Calculated properties

NbSi (space group Cmcm) by DFT-r2SCAN → lowest plasma frequency of any direction 4.70 eV, highest plasma frequency of any direction 6.71 eV, plasma frequency along a 4.70 eV, plasma frequency along b 4.84 eV, plasma frequency along c 6.71 eV, root-mean-square Fermi velocity 5.85 10⁵ m/s
SnAl9Mn3 (space group P63/mmc) by DFT-r2SCAN → energy of formation -0.1 eV/atom
Cu3Ni4GeV16O48 (space group C2) by DFT-r2SCAN → bulk modulus 70 GPa
Sr4TiN4 (space group P-1) by the study of doping limits (r2SCAN, against HSE06's band edges) → p-type doping limit above the valence-band top 0.33 eV, n-type doping limit below the conduction-band bottom -0.33 eV
weberite-type Na2Te2O7 by r2SCAN+rVV10 → density 5.06 g/cm³, energy above competing phases -52 meV/atom, cohesive energy 3.91 eV/atom
Mn2Ba2As2O (space group C2/m) by DFT-r2SCAN (remark: another defect is cheaper) → energy of the cheapest swap of two unlike atoms 4.65 eV
W2ScAuO8 (space group P2/c) by an optimally tuned hybrid (PBE-based) → tuned share of exact exchange at short range 33.1 %, spread of the Wannier function that it's tuned on 1.35 Å²
InSbTe3 (space group P21/m) by r2SCAN+rVV10 → density 6.26 g/cm³, energy above competing phases 46 meV/atom, cohesive energy 2.82 eV/atom
Bi2Sr2O5 (space group Pnma) by DFT-r2SCAN → energy of formation -2.1 eV/atom
(01-12)-oriented SnHgF6 surface (space group R-3) by r2SCAN+rVV10 → semilocal electron affinity 6.72 eV, semilocal ionisation energy 9.85 eV
Nb2C (space group P-3m1) by DFT-r2SCAN (remark: −2.83 eV on another face) → adsorption energy of O by r2SCAN -3.32 eV
(100)-oriented SnSr2 surface (space group Pnma) by r2SCAN+rVV10 → surface energy 0.7 J/m2
CuKTe (space group P63/mmc) by DFT-r2SCAN → density 4.45 g/cm³, energy above competing phases -4 meV/atom, cohesive energy 3.04 eV/atom
(211)-oriented Zn3W surface (space group Pm-3m) by DFT-r2SCAN → work function 4.4 eV
scheelite VTbO4 by DFT-r2SCAN → energy of formation -3.3 eV/atom
Sn8Cd7Cu16CaS32 (space group I-42m) by r2SCANh → density 4.65 g/cm³, energy above competing phases 10 meV/atom